DFT results

GeSSe in P2$_1$/c, two-dimensional crystal, 2-layer-thick film
functional: rev-vdW-DF2
cleaving energy: 0.3 J m-2

Nb$_2$S$_8$SnTi in Cm, two-dimensional crystal, 2-layer-thick film
functional: r2SCAN+D3(BJ)
cleaving energy: 0.4 J m-2

Hf$_3$Se$_{10}$Ti$_2$ in C2/m, two-dimensional crystal, 1 ML
functional: rVV10
cleaving energy: 0.4 J m-2

InGaSTe in R3m, sheet, 2 layers
functional: r2SCAN+D3(BJ)-ATM+SOC
cleaving energy: 0.3 J m-2

MgCdI4 in P2/m, sheet, 1 layer
functional: HSE06+D3
cleaving energy: 0.1 J m-2

BiInS in C2/m, two-dimensional crystal, 3-layer-thick film
functional: r2SCAN+D3(BJ)+SOC
cleaving energy: 0.4 J m-2

Br$_6$HfLi$_2$ in P$\bar{3}$1m, two-dimensional crystal, 1 ML
functional: r2SCAN+D3(BJ)
cleaving energy: 0.2 J m-2

Br$_2$Sr$_2$Te in R$\bar{3}$m, two-dimensional crystal, 3-layer-thick film
functional: rVV10
cleaving energy: 0.2 J m-2

Sb2S2Te in R3m, sheet, 3 layers
functional: r2SCAN+D3(BJ)
cleaving energy: 0.4 J m-2

PdSe$_4$Sn in C2/m, two-dimensional crystal, 1 ML
functional: SCAN+rVV10
cleaving energy: 0.3 J m-2

I$_2$S$_2$Zr in C2/m, two-dimensional crystal, 4-layer-thick film
functional: MACE-MPA-0+D3(BJ) (machine-learned potential)
cleaving energy: 0.3 J m-2

H$_3$NaO$_2$ in Pbca, two-dimensional crystal, 1 ML
functional: HSE06+D3
cleaving energy: 0.4 J m-2

AsSeCl in P3m1, sheet, 2 layers
functional: rev-vdW-DF2
cleaving energy: 0.4 J m-2

VPtS2Se2 in C2/m, sheet, 1 layer
functional: rVV10
cleaving energy: 0.5 J m-2

CSe$_3$Ta$_3$ in R$\bar{3}$, two-dimensional crystal, 2-layer-thick film
functional: rVV10
cleaving energy: 0.5 J m-2

SnSe$_2$ (tin diselenide) in R$\bar{3}$m, two-dimensional crystal, 3-layer-thick film
functional: rVV10
cleaving energy: 0.4 J m-2